Simulation summary

[r2SCAN] Ru3CuPtNi7 in Pmmm: average DOS within approximately ±0.4 eV of the Fermi level = 1.601 states/eV per atom
[TASK] Au2Cr in Pnma, P = 12 GPa: average DOS within approximately ±0.4 eV of the Fermi level = 0.397 states/eV per atom, maximum atom-resolved spin moment = 3.953 Bohr magnetons
[optB88-vdW] Cu6O8Sn in Fm-3m, P = 6 GPa: average DOS within approximately ±0.4 eV of the Fermi level = 0.427 states/eV per atom
[rVV10] SSe7V4 in P3m1, FM: average DOS within approximately ±0.4 eV of the Fermi level = 0.621 states/eV per atom, spin polarisation near the Fermi level = 33.29 %, maximum atom-resolved spin moment = 1.065 Bohr magnetons
[PBEsol] NbIrSi in Pnma: average DOS within approximately ±0.4 eV of the Fermi level = 0.392 states/eV per atom, shear modulus (VRH average) = 131.7 GPa, polycrystalline Young's modulus (Hill) = 338.8 GPa, Voigt-Reuss-Hill Poisson ratio ν_VRH = 0.286, speed of sound (longitudinal, polycrystalline) = 6.088 km/s, speed of sound (shear waves, polycrystal) = 3.333 km/s
[HSE06] Al12CoPt3 in P4/mmm, (001) in-plane biaxial strain of -1.5%: average DOS within approximately ±0.4 eV of the Fermi level = 0.300 states/eV per atom
[PBEsol] Cu3PtRuTa in R3m: average DOS within approximately ±0.4 eV of the Fermi level = 0.825 states/eV per atom
[r2SCAN] LaNb2ScSi2 in Ima2, fixed LuScNb2Si2 cell: average DOS within approximately ±0.4 eV of the Fermi level = 0.683 states/eV per atom
[r2SCAN+rVV10] MoSe2Te10Ti4W in Cm, -3% [010] uniaxial strain, lateral dimensions fixed: average DOS within approximately ±0.4 eV of the Fermi level = 0.684 states/eV per atom, strain energy = 7.206 meV atom⁻¹, σ (uniaxial, tension positive) = -3.071 GPa
[HSE06] Ca7O2Sb3 in I4/mmm: average DOS within approximately ±0.4 eV of the Fermi level = 0.310 states/eV per atom
[r2SCAN] Fe3RuTi4 in I4/mmm, ordered I4/mmm structure with 42% unlike-atom pairs: average DOS within approximately ±0.4 eV of the Fermi level = 0.304 states/eV per atom, ΔE relative to the P4/mmm configuration = 2.235 meV atom⁻¹
[revTPSS] MoWIr6Ge8 in R3, at 16 GPa: average DOS within approximately ±0.4 eV of the Fermi level = 0.510 states/eV per atom
[optPBE-vdW] BiGeSe2Y4 in Imma, (001) in-plane biaxial strain of -2%: average DOS within approximately ±0.4 eV of the Fermi level = 0.287 states/eV per atom
[LDA] AlC2TaW2 in P63/mmc: average DOS within approximately ±0.4 eV of the Fermi level = 0.505 states/eV per atom
[r2SCAN] Al6AuCuLa6Si4 in P-62m, (0001) in-plane biaxial strain of +4.5%: average DOS within approximately ±0.4 eV of the Fermi level = 0.464 states/eV per atom, strain energy = 28.57 meV atom⁻¹, average in-plane normal stress (+ tensile, − compressive) = 4.131 GPa
[PBEsol] IrRh3Ni12 in Imm2: average DOS within approximately ±0.4 eV of the Fermi level = 1.454 states/eV per atom, spin polarisation near the Fermi level = -45.80 %, maximum atom-resolved spin moment = 0.882 Bohr magnetons
[r2SCAN+rVV10] hexagonal Mg2Ni: average DOS within approximately ±0.4 eV of the Fermi level = 0.476 states/eV per atom
[r2SCAN] 9R-BaO3Ru, (0001) in-plane biaxial strain of -1%: average DOS within approximately ±0.4 eV of the Fermi level = 0.581 states/eV per atom, strain energy = 2.352 meV atom⁻¹, average in-plane normal stress (+ tensile, − compressive) = -2.430 GPa
[HSE06] Al2Ru in P4/mmm: average DOS within approximately ±0.4 eV of the Fermi level = 0.288 states/eV per atom
[MS2] C3SiZr8 in R-3m: average DOS within approximately ±0.4 eV of the Fermi level = 0.520 states/eV per atom
[MS1] BC2Ca3Ge3La6 in C2/m: average DOS within approximately ±0.4 eV of the Fermi level = 0.419 states/eV per atom
[r2SCAN] AuZn5 in P21/m: average DOS within approximately ±0.4 eV of the Fermi level = 0.243 states/eV per atom
[HSE06] Ir3Ru13 in P4/mmm: average DOS within approximately ±0.4 eV of the Fermi level = 0.740 states/eV per atom, spin polarisation near the Fermi level = -6.66 %, maximum atom-resolved spin moment = 1.095 Bohr magnetons
[r2SCAN+D3(BJ)] C28H15N5 in P-1, P = 1 GPa: average DOS within approximately ±0.4 eV of the Fermi level = 0.096 states/eV per atom
[r2SCAN] In8La2Rh in P4/mmm, +2.25% [001]/[110] shear strain: average DOS within approximately ±0.4 eV of the Fermi level = 0.395 states/eV per atom, strain energy = 1.437 meV atom⁻¹, σ_shear = 0.802 GPa
[optB88-vdW] W5Si3 in I4/mcm: average DOS within approximately ±0.4 eV of the Fermi level = 0.568 states/eV per atom
[HSE03] Ag8InSn2 in C2/m: average DOS within approximately ±0.4 eV of the Fermi level = 0.273 states/eV per atom
[PBEsol] AsCu3S4 in Pc: average DOS within approximately ±0.4 eV of the Fermi level = 0.590 states/eV per atom, ΔE relative to the Pmn21 configuration = 59.11 meV atom⁻¹
[HISS] Ta3Nb2Fe in Cmmm, no spin: average DOS within approximately ±0.4 eV of the Fermi level = 0.688 states/eV per atom
[LAK] MoO2 in Pa-3: average DOS within approximately ±0.4 eV of the Fermi level = 0.223 states/eV per atom, spin polarisation near the Fermi level = 99.86 %, maximum atom-resolved spin moment = 1.931 Bohr magnetons
[LDA] Co6CuTi5 in Immm, under uniaxial strain of +3% in the [001] direction: average DOS within approximately ±0.4 eV of the Fermi level = 0.973 states/eV per atom
[WC] AlO3Ti in Pnma, (001) in-plane biaxial strain of +4.5%: average DOS within approximately ±0.4 eV of the Fermi level = 0.440 states/eV per atom, spin polarisation near the Fermi level = 97.19 %, maximum atom-resolved spin moment = 0.819 Bohr magnetons